First-principles data

Q: What does PET-MAD-S 1.6 (machine-learned potential) give for hexagonal palladium monotelluride (+1.2% biaxial strain parallel to (10-10))?
A: The energy difference ΔE with respect to the unstrained lattice is 1.006 meV/atom and the average of the two in-plane principal stresses (tension taken as positive) is 0.661 GPa.

Q: What does mBEEF give for gallium antimonide (+1% biaxial strain parallel to (001))?
A: The energy difference ΔE with respect to the unstrained lattice is 2.081 meV/atom and the average of the two in-plane principal stresses (tension taken as positive) is 0.772 GPa.

Q: What does Stillinger-Weber (force field) give for Hg4ZnSe2Te3 (R3m, #160) (-3% biaxial strain parallel to (11-20))?
A: The energy difference ΔE with respect to the unstrained lattice is 12.69 meV/atom and the average of the two in-plane principal stresses (tension taken as positive) is -2.260 GPa.

Q: What does CHGNet 0.3.0 (machine-learned potential) give for Si7C (P-4m2) (-0.5% biaxial strain in the (001) plane) (remark: doubtful: it relaxed to a cell whose proportions differ from the given one's by over 8%)?
A: The energy difference ΔE with respect to the unstrained lattice is 0.049 meV/atom and the average of the two in-plane principal stresses (tension taken as positive) is -0.286 GPa.

Q: What does DFT-r2SCAN give for In2TiF6 (C2/m, #12) (under +3% shear between [001] and [010]) (remark: doubtful: it relaxed to a cell whose proportions differ from the given one's by over 8%)?
A: The energy difference ΔE with respect to the unstrained lattice is 0.174 meV/atom and the shear stress σ_s is 0.107 GPa.

Task: estimate the DFT-r2SCAN result for KNaTeBr6 (P312) (+1% uniaxial strain along [11-20]).
Answer: energy difference ΔE with respect to the unstrained lattice 0.111 meV/atom and uniaxial tensile stress (negative in compression) 0.098 GPa

Q: What does DFT-r2SCAN give for monoclinic silver(I) carbonate (+0.75% biaxial strain parallel to (010))?
A: The energy difference ΔE with respect to the unstrained lattice is 0.396 meV/atom and the average of the two in-plane principal stresses (tension taken as positive) is 0.680 GPa.

Q: What does DFT-PBEsol give for Mg2C3 (Pnnm) (+6.75% shear strain between [001] and [010])?
A: The energy difference ΔE with respect to the unstrained lattice is 4.121 meV/atom and the shear stress σ_s is 1.574 GPa.

Task: estimate the GFN1-xTB (tight binding) result for In3AlP2As2 (P3m1, #156) (uniaxial [1-100] strain of -4.5%, laterally clamped).
Answer: energy difference ΔE with respect to the unstrained lattice 12.55 meV/atom and uniaxial tensile stress (negative in compression) -2.886 GPa

Q: What does DFT-r2SCAN give for Sr2CdSb2 (Cmc2_1, #36) (uniaxial [001] strain of +1%, laterally clamped)?
A: The energy difference ΔE with respect to the unstrained lattice is 0.396 meV/atom and the uniaxial tensile stress (negative in compression) is 0.374 GPa.

Task: estimate the DFT (LDA) result for cadmium telluride (under +4.5% shear between [001] and [110]).
Answer: energy difference ΔE with respect to the unstrained lattice 4.361 meV/atom and shear stress σ_s 0.951 GPa

Q: What does MACE-MPA-0 (machine-learned potential) give for GaAl2N3 (Imm2, #44) (uniaxial [001] strain of +1.5%, laterally clamped)?
A: The energy difference ΔE with respect to the unstrained lattice is 1.985 meV/atom and the uniaxial tensile stress (negative in compression) is 3.829 GPa.